Simulation summary

## Si<sub>2</sub>CN<sub>4</sub> (Aea2), rhenium replacing silicon (Re<sub>Si</sub>)
r2SCAN meta-GGA results
shortest Re–N separation, defect charge -2: 1.70 Å
rhenium displacement from the lattice site in the -2 charge state: 0.77 Å
shortest Re–N separation, defect charge -3: 1.67 Å
rhenium displacement from the lattice site in the -3 charge state: 1.36 Å

## amorphous indium gallium zinc oxide with an atomic ratio of In:Ga:Zn = 1:1:4, metal with a share of the trapped electrons at an O vacancy (charge 0)
HSE06 ΔSCF on r2SCAN geometries results
remark: not checked against measurements; a learned potential made the glass; some sites include a lasting rearrangement of the glass
average Ga 2p binding energy shift for 12 sites occupied by Ga, with respect to the Ga average in the defect-free film: -0.33 eV
Ga 2p BE shift vs. the defect-free film's Ga mean (lowest of 12 Ga sites): -0.66 eV
Ga 2p core-level binding energy shift relative to the Ga average in the defect-free film (maximum over 12 sites where the atom is Ga): 0.00 eV
site-to-site variation (1σ) in the Ga 2p core-level shift across the 12 sites where the atom in question is Ga: 0.17 eV

## 4H-SiC, aluminum replacing silicon paired with vanadium replacing silicon, lowest-energy configuration for each charge state
r2SCAN meta-GGA results
remark: the pair may not be bound; not checked against measurements
lowest principal value of the force dipole tensor at defect charge q = -2, Fermi level at the top of the valence band (positive when it dilates the crystal): 12.9 eV
intermediate principal value of the force dipole tensor (elastic dipole, positive for dilation of the crystal) in the -2 charge state, E<sub>F</sub> at the valence band top: 13.0 eV
P<sub>1</sub> in the -2 charge state for E<sub>F</sub> = E<sub>v</sub> (elastic dipole principal values ordered P<sub>1</sub> ≥ P<sub>2</sub> ≥ P<sub>3</sub>, positive for dilatation of the crystal): 16.2 eV

## Ru (P6<sub>3</sub>/mmc), ordered alloy with copper at a site fraction x = 1/16 on the ruthenium sublattice, neutral Ru<sub>15</sub>Cu supercell, space group P-6m2, uniaxial tension along [0001], all other stress components relaxed
r2SCAN meta-GGA results
remark: run without spin, though a magnetic state lies lower at the highest stress
strain perpendicular to both the pulling direction and [2-1-10] at 12.5% axial extension: -2.4 %
strain perpendicular to both the pulling direction and [2-1-10] at 15% axial extension: -2.9 %
strain perpendicular to both the pulling direction and [2-1-10] at 17.5% axial extension: -3.3 %

## amorphous In-Ga-Zn oxide (In:Ga:Zn = 5:1:6), random O atom, defect-free
r2SCAN with a full core hole results
remark: such values missed their lab check; a learned potential made the glass
photon energy at which the O K-edge absorption cross-section rises to 0.25 Mb (mean of 56 sites, 1 eV broadening, calibrated on the experimental ZnO peak): 531.72 eV
onset energy E<sub>onset</sub> of the O K absorption edge at 0.25 Mb (smallest of 56 site values, 1 eV broadening, calibrated against the measured ZnO peak): 530.82 eV
maximum O K-edge absorption onset over 56 sites (cross-section threshold 0.25 Mb, 1 eV broadening, calibrated to the measured ZnO peak): 532.59 eV
O K-edge NEXAFS onset scatter (1σ, N = 56 sites): 0.39 eV
photon energy at which the O K-edge cross-section first reaches 0.25 Mb, averaged over the 3 sites bonded to 2 In and 1 Zn (1 eV broadening, calibrated to the measured ZnO peak): 531.08 eV
photon energy at which the O K-edge cross-section first reaches 0.25 Mb, averaged over the 11 sites bonded to 2 In and 2 Zn (1 eV broadening, calibrated to the measured ZnO peak): 531.54 eV

## Ge(111), with one H on each top Ge atom, etch step (*Ge)GeF3 + HF(g) + NH3(g) → *GeH + GeF4(g) + NH3(g) (HF breaking the last Ge-Ge back bond, with NH3 as the proton's relay; once the site has reacted with 2 HF), 1.25 nm² cell
rev-vdW-DF2//r2SCAN+rVV10 results
remark: r2SCAN+rVV10 missed its lab check on barriers; a higher saddle may lie on the way; a lower path may exist; may include the relief of strain in an etched pit; the saddle covers only a later part of the step; the saddle covers only part of the step
reverse barrier from the adsorbed products: 0.44 eV

## reaction Ir(CH2CH)(acac)* → Ir(acac)* + CH2CH* on Ir(100), acac: acetylacetonate
optB88-vdW//rev-vdW-DF2 results
remark: the same calculation in rev-vdW-DF2 missed its lab check
E<sub>a</sub> from the adsorbed reactant: 0.69 eV

## amorphous Ga-Zn oxide (Ga:Zn = 2:1), O atom (bonded to 2 Ga and 1 Zn at 1.80 to 2.07 Å), defect-free, quenched sample 4
HSE06 on r2SCAN geometries results
remark: such values missed their lab check; a learned potential made the glass
¹⁷O quadrupolar coupling constant C_Q: 4.40 MHz

## α-Al2O3 (R-3c), C on Al's site next to C on O's site, charge 0, spin 1/2, about C1 symmetry, nucleus: O with 4 Al at 1.83 to 2.00 Å, 2.6 Å from the atom with the most spin
HSE06 hybrid DFT results
spin-up minus spin-down p occupation in the atom's PAW sphere: 0.043 electrons

## a-Ga-Zn-O (cation ratio Ga:Zn = 1:2), O atom (bonded to 1 Ga and 3 Zn; 3.02 Å from the defect) at an O vacancy holding one H (charge +1; as H on metal; the missing O was bonded to 1 Ga and 2 Zn; nearest metals Ga at 1.8 Å, Zn at 1.9 Å, Zn at 2.6 Å, Zn at 3.4 Å and Ga at 3.4 Å)
LAK on r2SCAN geometries results
remark: such values missed their lab check; a learned potential made the glass; the sign means little, as η is near 1
¹⁷O quadrupolar coupling constant C_Q: 2.29 MHz

## a-In-Zn-O (cation ratio In:Zn = 1:3), Zn atom (bonded to 4 O; 3.96 Å from the defect) at interstitial H (charge -1; as a hydroxyl; nearest metals In at 2.5 Å, Zn at 2.5 Å, Zn at 2.6 Å, Zn at 2.6 Å and Zn at 2.7 Å)
r2SCAN meta-GGA results
remark: such values missed their lab check; a learned potential made the glass; it may ionize in a larger cell; metals trap two of the electrons, and in HSE06 such forms are almost never as stable as charge +1; includes a lasting rearrangement of the glass
⁶⁷Zn quadrupolar coupling constant C_Q: 30.9 MHz
quadrupolar asymmetry parameter η<sub>Q</sub>: 0.62

## amorphous indium gallium zinc oxide with an atomic ratio of In:Ga:Zn = 1:4:1, O atom (bonded to 2 Ga and 1 Zn; 3.50 Å from the defect) at interstitial H (charge +1; as a hydroxyl; nearest metals Ga at 2.3 Å, Zn at 2.3 Å, Ga at 2.4 Å, Ga at 2.5 Å and In at 2.8 Å)
r2SCAN meta-GGA results
remark: not checked against measurements; a learned potential made the glass; without the cell's charged background, about 0.2 eV higher per unit of positive charge; with the core hole its sign may differ
initial-state oxygen 1s core-electron binding energy minus its mean value in the film without defects: -0.39 eV
initial-state chemical shift of the O 1s XPS binding energy from the same atom's defect-free value: 0.26 eV